DFT results

## cubic perovskite lanthanum aluminium oxide
r2SCAN+D3(BJ) results
remark: doubtful
hole conductivity effective mass (directional harmonic mean): 0.908 m0

## GeSi3O8 (C2/m), at 2 GPa
DFT-PBEsol results
hole conductivity effective mass (directional harmonic mean): 1.237 m0

## CdPtH6 (R-3)
DFT-PBE results
remark: doubtful
hole conductivity effective mass (directional harmonic mean): 0.435 m0

## NaMg4LaAs4 (P2/m)
DFT (LDA) results
hole conductivity effective mass (directional harmonic mean): 0.269 m0

## MgInAlO4 (Imma), -2.25% biaxial strain in the (001) plane, other dimensions held
DFT-PBEsol results
hole conductivity effective mass (directional harmonic mean): 1.401 m0
total energy per atom referenced to zero strain: 13.38 meV/atom
mean in-plane normal stress in the tension-positive convention: -8.480 GPa

## wurtzite aluminium antimonide
GLLB-SC results
hole conductivity effective mass (directional harmonic mean): 0.254 m0
measured: AlSb (F-43m): hole mass = 0.4 m_e

## Sr2HfSnO6 (I4/m), -2% uniaxial strain along [110]
vdW-DF results
remark: doubtful
hole conductivity effective mass (directional harmonic mean): 2.101 m0

## Ba2ScTaO6 (Pmm2), -1% biaxial strain in the (010) plane
DFT-PBE results
hole conductivity effective mass (directional harmonic mean): 1.639 m0